Computed values

Within rev-vdW-DF2, SiHI2_ad on the Si termination of tetragonal MoSi2(112) already bearing O adatoms at an areal density of 12.1 nm⁻² (simulation cell of 1.24 nm² in the surface plane) (remark: this method missed its lab check on clean surfaces; the surface itself rearranges; an adsorbed state may be short-lived; the layer has a lower arrangement that the search missed; may include a further rebuilding of the surface) is found to have a weakening of adsorption relative to the clean surface (positive if weaker) of 0.57 eV.
Within HISS + one-dimensional multiphonon theory with HSE06 coupling, Pt on Si's site next to Sn on Si's site in diamond cubic Si [Fd-3m] (net spin 0 μB at charge +2 and 1 μB at charge +1) (remark: the carrier changes its orbital on the way; such values missed their lab check badly, and real capture can be far faster) is found to have a hole capture cross section by direct multiphonon emission at 300 K for the defect in charge state +1 of 3.5e-16 cm².
A Pd_{Zr} center in ZrO2 [#137] (Δμ_i = 0 for all elements, relative to the elemental phases) was studied in HSE06 (remark: a hybrid suits this metal reservoir poorly; not checked against measurements), where its charge-state -4 formation energy (E_F at the VB maximum) equals 24.61 eV.
Within r²SCAN, the 108 O atoms in amorphous In-Ga oxide (In:Ga = 3:1) (defect-free, quenched sample 3) (remark: such values missed their lab check; a learned potential made the glass) is found to have a site-averaged absolute value of C_Q for ¹⁷O (all O sites) of 3.51 MHz, a site-averaged magnitude of the ¹⁷O NMR quadrupolar coupling C_Q (52 sites with 3 metal atoms in the first coordination shell) of 4.62 MHz and a site-averaged magnitude of the ¹⁷O NMR quadrupolar coupling C_Q (56 sites with 4 metal atoms in the first coordination shell) of 2.48 MHz.
the aqueous conversion of [Mn(C6H4O2)(H2O)4] (octahedral, sextet, ligand bound by 2 phenolic O) to [Mn(C6H5O2)(OH)(H2O)2] (trigonal bipyramidal, sextet, ligand bound by 1 phenolic O and 1 phenolic OH, protonated at coordinated phenolic O) (balanced by liquid water; ligand, in any protonation state: catecholate) was studied in r2SCAN-D4/SMD//B3LYP-D4 with no outer waters (remark: not checked against measurements), where its standard Gibbs energy change at 25 °C equals 22.7 kJ/mol.
The reaction Ru(EtCp)2 → C14H17Ru* + H* (by C-H scission; Ru(EtCp)2 = bis(ethylcyclopentadienyl)ruthenium) at a full inhibitor layer of acetic acid (bound by AcOH → C2H3O* + O* + ½ H2; 3.9 per nm²) on bare Mo(110) (1.54 nm² cell, gas at 10 Pa) was studied in transition-state theory on r2SCAN+rVV10 (remark: not checked against measurements; with estimated vibrations), where its Arrhenius activation energy of the reaction from the adsorbed state at 250 °C equals 1.40 eV, its log₁₀ of the Arrhenius prefactor for the surface reaction starting from the adsorbed state, in s⁻¹, at 250 °C equals 12.9, its log10 k_fwd (k_fwd in s⁻¹, adsorbed reactant) at 250 °C equals -0.6, its decadic logarithm of the reverse reaction rate constant, k in s⁻¹, at 250 °C equals 4.3 and its log10 of the reactive sticking coefficient at 250 °C equals -10.0.
The reaction nPrCOOH → C4H7O2* + H* (by O-H scission; nPrCOOH = butanoic acid) on amorphous Al2O3 with 7.2 OH per nm² (1.11 nm² cell) was studied in r2SCAN+rVV10 (remark: one patch of a glass that a learned potential made; the slab has a lower form), where its atoms-in-molecules (AIM) charge of the reacting Al atom at the transition state equals 2.60 e and its atoms-in-molecules (AIM) charge of the reacting H atom at the transition state equals 0.63 e.
CO-covered Si-terminated MnP-type RhSi(011) (cell setting b < a < c) (simulation cell of 1.58 nm² in the surface plane) was studied in optB88-vdW//rev-vdW-DF2 (remark: not checked against measurements; at best metastable in rev-vdW-DF2), where its average adsorption energy per adsorbate at a coverage of 12.6 nm⁻² (negative if bound) equals -0.70 eV.
An O atom (bonded to 1 Ga and 2 Zn; 3.27 Å from the defect) at an O vacancy (charge +2; the missing O was bonded to 1 Ga and 2 Zn; nearest metals Ga at 1.9 Å, Zn at 2.9 Å, Ga at 2.9 Å, Zn at 3.0 Å and Zn at 3.1 Å) in amorphous Ga-Zn oxide (Ga:Zn = 2:1) was studied in HSE06 on r2SCAN geometries (remark: such values missed their lab check; a learned potential made the glass), where its ¹⁷O quadrupolar coupling constant C_Q equals 5.51 MHz.
Within scalar-relativistic Hartree-Fock, the Te–Te pair (neutral atoms, isolated) (most stable electronic state found, E = 0 for the dissociated atoms) (remark: not checked against measurements) is found to have a two-body interaction energy at 1.4 Å separation of 65.40 eV, a two-body interaction energy at 1.5 Å separation of 44.90 eV, a two-body interaction energy at 1.6 Å separation of 30.50 eV, a two-body interaction energy at 1.8 Å separation of 13.03 eV, a two-body interaction energy at 2 Å separation of 4.460 eV and a two-body interaction energy at 2.2 Å separation of 0.612 eV.
Within r2SCAN+rVV10, monoclinic (P21/c) ZrO2 with Ca on 3.12% of the cation sites and compensating vacancies on 1.56% of the O sites (clamped to the polar phase's (001) plane at -1% biaxial strain, in its own lowest orientation, one quasi-random Zr31CaO63 cell) is found to have an average dynamical charge of Ca, Born (transverse) of 2.57 e, an average dynamical charge of Zr, Born (transverse) of 5.28 e and an average dynamical charge of O, Born (transverse) of -2.64 e.
Within r2SCAN+rVV10, the reaction AsH3(g) → AsH2* + H* (dissociative adsorption) at two atoms of one trimer (bare As and bare As) on clean GaAs(111)B-2×2 (1.66 nm² cell) (remark: this method missed its lab check on barriers) is found to have an energy barrier measured from the adsorbed state of 2.04 eV, a saddle-point energy relative to the separated reactants of 1.79 eV, a reverse barrier height E_b,rev of 1.99 eV and a ΔE‡_overall, largest rise from any state to a subsequent one of 2.04 eV.